Computed values

Within transition-state theory on r²SCAN+rVV10, the reaction Ru(tmm)(CO)3 → Ru(tmm)(CO)2* + CO (Ru(tmm)(CO)3 = tricarbonyl(trimethylenemethane)ruthenium) at a full inhibitor layer of acetic acid (bound by AcOH + NH2* → C2H3O2* + NH3; 4.3 per nm²) on a-Si3N4 with 4.3 NH2/nm² and 4.3 NH/nm² (in-plane cell area 1.16 nm², pressure of the gas 10 Pa) (remark: not checked against measurements; a spectator ligand has slipped on or left its metal; from a constrained structure, not a true saddle; its edge-sharing tetrahedra may be unusually reactive; one patch of a glass that a learned potential made; the constraint may raise the top; the slab has a lower form; the true top may be higher; with estimated vibrations) is found to have a log10 A (s⁻¹), reaction from the adsorbed state, 250 °C of 13.5 and a log10 of the surface reaction rate constant relative to the adsorbed state, k in s⁻¹, T = 250 °C of -8.9.
Within transition-state theory on r²SCAN+rVV10, the reaction SiMe2(NMe2)2 → SiMe2(NMe2)* + NMe2* (SiMe2(NMe2)2 = bis(dimethylamino)dimethylsilane) on clean ruthenium (0001) surface (in-plane cell area 1.01 nm², pressure of the gas 10 Pa) (remark: this method missed its lab check on sticking probabilities; with estimated vibrations) is found to have a log10 A (s⁻¹), reaction from the adsorbed state, 250 °C of 12.3 and a log10 of the surface reaction rate constant relative to the adsorbed state, k in s⁻¹, T = 250 °C of 6.9.
The reaction Mo(CO)6 → Mo(CO)5* + CO at a full inhibitor layer of HCOOH (bound by HCOOH + OH* → CHO2* + H2O; 4.1 per nm²) on a-SiO2 with a surface OH coverage of 4.1 per nm² (in-plane cell area 1.45 nm², pressure of the gas 10 Pa) was studied in transition-state theory on r²SCAN+rVV10 (remark: not checked against measurements; an unconfirmed saddle; one patch of a glass that a learned potential made; the slab has a lower form; with estimated vibrations), where its log10 A (s⁻¹), reaction from the adsorbed state, 250 °C equals 12.9 and its log10 of the surface reaction rate constant relative to the adsorbed state, k in s⁻¹, T = 250 °C equals -0.9.
Within transition-state theory on r²SCAN+rVV10, the reaction Hf(NMe2)4 → C8H23HfN4* + H* (by C-H scission; Hf(NMe2)4 = tetrakis(dimethylamido)hafnium) at a full inhibitor layer of butylphosphonic acid (bound by BuPO3H2 → PC4H10O3* + ½ H2; 5.9 per nm²), less one molecule per cell, on clean molybdenum (110) surface (in-plane cell area 1.54 nm², pressure of the gas 10 Pa) (remark: not checked against measurements; a structure isn't fully relaxed; from a constrained structure, not a true saddle; the inhibitors move aside, over an unknown barrier; the reference layer relaxed to a lower form; with estimated vibrations) is found to have a log10 A (s⁻¹), reaction from the adsorbed state, 250 °C of 9.1 and a log10 of the surface reaction rate constant relative to the adsorbed state, k in s⁻¹, T = 250 °C of -57.0.
The reaction Et2S → C2H5S* + C2H5* (Et2S = diethyl sulfide) on clean tungsten (110) surface (in-plane cell area 1.13 nm², pressure of the gas 10 Pa) was studied in transition-state theory on r²SCAN+rVV10 (remark: this method missed its lab check on sticking probabilities; with estimated vibrations), where its log10 A (s⁻¹), reaction from the adsorbed state, 250 °C equals 13.0 and its log10 of the surface reaction rate constant relative to the adsorbed state, k in s⁻¹, T = 250 °C equals 6.0.
The reaction O-H* + AlMe3 → O-AlMe2* + CH4 (AlMe3 = trimethylaluminium) at a full inhibitor layer of aniline (bound by aniline + OH* → C6H6N* + H2O; 4.5 per nm²), less one molecule per cell, on a-Al2O3 with a surface OH coverage of 7.2 per nm² (in-plane cell area 1.11 nm², pressure of the gas 10 Pa) was studied in transition-state theory on r²SCAN+rVV10 (remark: not checked against measurements; one patch of a glass that a learned potential made; the slab has a lower form; with estimated vibrations), where its log10 A (s⁻¹), reaction from the adsorbed state, 250 °C equals 9.1 and its log10 of the surface reaction rate constant relative to the adsorbed state, k in s⁻¹, T = 250 °C equals 0.2.
The reaction [C6H4N3]* + Ru(EtCp)2 → EtCp* + [C6H4N3]Ru(EtCp)* (Ru(EtCp)2 = bis(ethylcyclopentadienyl)ruthenium) at a full inhibitor layer of benzotriazole (bound by benzotriazole → C6H4N3* + ½ H2; 5.0 per nm²), less one molecule per cell, on bare TiN(100) surface (in-plane cell area 1.78 nm², pressure of the gas 10 Pa) was studied in transition-state theory on r²SCAN+rVV10 (remark: not checked against measurements; from a constrained structure, not a true saddle; with estimated vibrations), where its log10 A (s⁻¹), reaction from the adsorbed state, 250 °C equals 13.5 and its log10 of the surface reaction rate constant relative to the adsorbed state, k in s⁻¹, T = 250 °C equals -75.5.
Within transition-state theory on r²SCAN+rVV10, the reaction MoCl5 → MoCl5* (between the inhibitors) at a full inhibitor layer of acetic acid (bound by AcOH + OH* → C2H3O2* + H2O; 5.7 per nm²), less one molecule per cell, on (0001) surface of wurtzite CoO bearing 5.7 bridging OH groups per square nanometre, representing cobalt native oxide (in-plane cell area 1.40 nm², pressure of the gas 10 Pa) (remark: not checked against measurements; from a constrained structure, not a true saddle; its electronic state is in doubt; the top may be a constrained point on the way into the layer; with estimated vibrations) is found to have a log10 A (s⁻¹), reaction from the adsorbed state, 400 °C of 13.2 and a log10 of the surface reaction rate constant relative to the adsorbed state, k in s⁻¹, T = 400 °C of 10.2.
The reaction HfCp(NMe2)3 → C11H22HfN3* + H* (by C-H scission; HfCp(NMe2)3 = (cyclopentadienyl)tris(dimethylamido)hafnium) at a full inhibitor layer of butanethiol (bound by BuSH → C4H9S* + ½ H2; 6.1 per nm²) on clean copper (111) surface (in-plane cell area 1.48 nm², pressure of the gas 10 Pa) was studied in transition-state theory on r²SCAN+rVV10 (remark: not checked against measurements; a surface atom is drawn up, over an unknown barrier; from a constrained structure, not a true saddle; with estimated vibrations), where its log10 A (s⁻¹), reaction from the adsorbed state, 250 °C equals 12.7 and its log10 of the surface reaction rate constant relative to the adsorbed state, k in s⁻¹, T = 250 °C equals -29.1.
The reaction Mo(NtBu)2(NMe2)2 → Mo(NtBu)2(NMe2)* + NMe2* (Mo(NtBu)2(NMe2)2 = bis(tert-butylimido)bis(dimethylamido)molybdenum) on a-TiO2 with a surface OH coverage of 4.1 per nm² (in-plane cell area 1.46 nm², pressure of the gas 10 Pa) was studied in transition-state theory on r²SCAN+rVV10 (remark: this method missed its lab check on sticking probabilities; a higher saddle may lie on the way; a lower path may exist; one patch of a glass that a learned potential made; the saddle covers only part of the step; the saddle may be that of another motion; with estimated vibrations), where its log10 A (s⁻¹), reaction from the adsorbed state, 250 °C equals 14.9 and its log10 of the surface reaction rate constant relative to the adsorbed state, k in s⁻¹, T = 250 °C equals 11.6.
The reaction [C6H6N]* + Hf(NMe2)4 → NMe2* + [C6H6N]Hf(NMe2)3 (Hf(NMe2)4 = tetrakis(dimethylamido)hafnium) at a full inhibitor layer of aniline (bound by aniline + OH* → C6H6N* + H2O; 2.7 per nm²) on Mo native oxide, modeled as a-MoO3 with 4.1 OH/nm² (in-plane cell area 1.46 nm², pressure of the gas 10 Pa) was studied in transition-state theory on r²SCAN+rVV10 (remark: not checked against measurements; a structure isn't fully relaxed; an inhibitor lifts off the surface, over an unknown barrier; from a constrained structure, not a true saddle; its electronic state is in doubt; one patch of a glass that a learned potential made; with estimated vibrations), where its log10 A (s⁻¹), reaction from the adsorbed state, 250 °C equals 13.6 and its log10 of the surface reaction rate constant relative to the adsorbed state, k in s⁻¹, T = 250 °C equals 5.4.
Within transition-state theory on r²SCAN+rVV10, the reaction O-H* + HfCp(NMe2)3 → O-Hf(NMe2)3* + CpH (HfCp(NMe2)3 = (cyclopentadienyl)tris(dimethylamido)hafnium) on a-HfO2 with a surface OH coverage of 6.7 per nm² (in-plane cell area 1.19 nm², pressure of the gas 10 Pa) (remark: this method missed its lab check on sticking probabilities; a higher saddle may lie on the way; crowded by its periodic images; includes a rearrangement of the surface; one patch of a glass that a learned potential made; other bonds change too; with estimated vibrations) is found to have a log10 A (s⁻¹), reaction from the adsorbed state, 250 °C of 12.5 and a log10 of the surface reaction rate constant relative to the adsorbed state, k in s⁻¹, T = 250 °C of 2.0.